[DD-r2SCAN] bixbyite In2O3, Cr_{In}, in its lowest form at each charge (remark: the supercell may bias an open shell's anisotropy; not checked against measurements): minimum dE_f/dε over defect orientations for biaxial tensile strain in the (001) plane, q = +2, EF at the VBM = 54 meV/%, (dE_f/dε_∥)_max over orientations, (001) biaxial strain, tension positive, q = +2, EF = E_VBM = 92 meV/%, strain sensitivity of the defect formation energy under [110] uniaxial tensile stress, signed minimum over orientations (q = +2, Fermi level at VBM) = 5 meV/%, max. dE_f/dε over orientations (uniaxial stress ∥ [110], tensile ε > 0, q = +2, EF = E_VBM) = 32 meV/%
[transition-state theory on optB88-vdW//r2SCAN+rVV10] amorphous Ta2O5 with 4.7 OH per nm², bis(ethylcyclopentadienyl)ruthenium adsorbed on a full inhibitor layer of butanethiol (bound by BuSH + OH* → C4H9S* + H2O; 3.1 per nm²), less one molecule per cell,, 1.27 nm² cell (remark: not checked against measurements; one patch of a glass that a learned potential made; the slab has a lower form; with estimated vibrations): kB T² d ln k_des/dT for molecular desorption at 250 °C = 1.59 eV, decadic logarithm of the molecular desorption rate constant in s⁻¹ at 150 °C = -0.7, decadic logarithm of the molecular desorption rate constant in s⁻¹ at 250 °C = 2.9, decadic logarithm of the molecular desorption rate constant in s⁻¹ at 350 °C = 5.4
[RPBE//rev-vdW-DF2] CH2NCHC(a) → CHNCHC(a) + H(a) on CoSi(100)-Co/Si (remark: not checked against measurements): reaction energy at infinite separation of the adsorbed species = 0.30 eV
[optB88-vdW//rev-vdW-DF2] CHCHCHC(CH)CHC(ads) on I-precovered Rh(111) with an I areal density of 3.0 × 10^14 cm⁻², 1.01 nm² cell (remark: the same calculation in rev-vdW-DF2 missed its lab check on clean surfaces): ΔEf [CH4(g)/H2(g) reference] = 7.59 eV, E_ads − E_ads(clean surface), positive if weaker = 0.71 eV
[DFT-LDA] layered hexagonal (held flat) Al0.67Sc0.33N with Ga on 16.7% of the cation sites, stress-free, one quasi-random Al24Sc16Ga8N48 cell (remark: not checked against measurements): energy above the wurtzite phase = 80.3 meV per formula unit
[CCSD(T)//PBE0-D3(BJ)] gas-phase reaction AlH2(dmap) → AlH2 + dmap, dmap: 1-dimethylamino-2-propoxide (remark: not checked against measurements): molar reaction enthalpy at 298 K = 592.7 kJ/mol
[r2SCAN on r2SCAN+rVV10 geometries] Mo(110)-(2×1) with 0.5 ML of O in threefold hollow sites, Zr atom (in C9H17N2Zr; bonded to 2 N and 5 C, and to 2 O of the surface) of reacted ZrCp(NMe2)3 (split into C9H17N2Zr (on Mo and O) and C2H6N (on Mo)), coverage 0.89 per nm² (remark: other products may be lower): Bader charge on Zr in the ground state = 2.34 e, final-state Bader charge of Zr, including the core-hole charge = 2.08 e, increase in the adsorbate's Bader electron population with the core hole (an overestimate of the charge transfer) = 0.93
[HISS] an O vacancy with added H near the interface of amorphous Al2O3 on amorphous InGaZnO4, 1.2 Å into the amorphous Al2O3 from interface 1 (remark: one site in one model; one charge is only metastable; the glass itself may hold the carrier; the passivant doesn't stay bonded at the defect; includes a wider rearrangement of the stack; the same calculation in HSE06 missed its lab check): defect level (+3/+1) above EV of a-InGaZnO4 = 3.73 eV
[r2SCAN ΔSCF on HSE06 geometries] SiO2 on Si(001) (model 3), Si atom (bonded to 4 Si at 2.39 to 2.55 Å; 0.8 Å from the defect's centre; 4.2 Å into the Si from the interface) at a Si vacancy (charge -1; spin moment 1 μB; 4.8 Å into the Si from the interface) in a stack (remark: atoms' shifts narrowly missed their lab check; one small model of the interface; the mean of any spin-split line; atoms move off their sites; the frozen core made Si's shifts 12% too large in test molecules): Si 2p binding energy shift with respect to the average in the interior of defect-free silicon = 0.09 eV
[DFT (PBEsol)] a 4-atom Ti cluster on Cu(111), unreacted with the surface (remark: the same calculation in r2SCAN+rVV10 missed its lab check): energy of the heaped or upright form less the flat-lying form = 0.86 eV
[ωB97M-V//r2SCAN+rVV10] acetic acid adsorbed on β-Si3N4(0001) with 6.0 NH2 and 6.0 NH per nm², coverage 0.67 per nm², intact (remark: not checked against measurements): energy of adsorption, negative when adsorption is favorable = -0.67 eV
[ωB97M-V//r2SCAN+rVV10] alpha-cristobalite SiO2 (101) surface, single silanol coverage 4.9 /nm², reaction O-Sn(NMe2)3* + OH → O-Sn(NMe2)2(NMeCH2)* + H2O (hydrogen abstraction by a radical; following O-H* + Sn(NMe2)4 → O-Sn(NMe2)3* + HNMe2; the grafted Sn is bonded to one O of the surface), 1.63 nm² cell (remark: not checked against measurements): energy of reaction between isolated reactants and isolated products = -1.22 eV, E(separated products, best site found) − E(separated reactants) = -1.47 eV, product-complex energy relative to the separated reactants (products adsorbed, not yet desorbed) = -1.71 eV, desorption energy of the gaseous product = 0.49 eV
[r2SCAN+rVV10] Mg/Si co-substituted wurtzite Al0.75Sc0.25N with cation-site fractions of 8.33% Mg and 8.33% Si, stress-free, one quasi-random Al28Sc12Si4Mg4N48 cell: mean BEC of Mg perpendicular to c = 1.88 e, average Born effective charge of Mg along the c axis = 2.00 e, mean BEC of N perpendicular to c = -2.69 e, average Born effective charge of N along the c axis = -2.86 e
[binary-encounter-Bethe (BEB) theory on Hartree-Fock orbitals with an ωB97M-V threshold] gaseous ReO3(OH), name: hydroxotrioxorhenium (remark: not checked against measurements; Hartree-Fock's electronic state may differ from DFT's): kiz (Maxwellian, Te = 2 eV) = 5.7e-17 m³/s, kiz (Maxwellian, Te = 3 eV) = 7e-16 m³/s, kiz (Maxwellian, Te = 5 eV) = 6.4e-15 m³/s, kiz (Maxwellian, Te = 10 eV) = 4.4e-14 m³/s
[LC-ωPBE-D3(BJ)/SMD//B3LYP-D4] aqueous cleavage of the Si-F bond of Si(OH)3-F by water (helped by F⁻), 3 further explicit waters, etchant at 1 mol/L, associative path (remark: this method missed its lab check; the change with temperature is unreliable): decadic logarithm of the Eyring–Polanyi rate per bond in s⁻¹ at 80 °C with etchant at 1 mol dm⁻³ = 2.7
[r2SCAN on HSE06 geometries] diamond cubic Si, Co_{Si}, charge 0, spin 1/2, about C3v symmetry, nucleus: Si with 4 Si at 2.36 to 2.38 Å, 5.92 Å from the atom with the most spin, mean of 6 alike (remark: not fully relaxed; may be spin-contaminated): spin-up minus spin-down electron count in the atom's Voronoi cell = -0.010 electrons